At the r²SCAN level, monoclinic ordered Cd0.6Hg0.4Se0.8Te0.2 [Cm] shows an average volume per atom of 30.3 Å3/atom.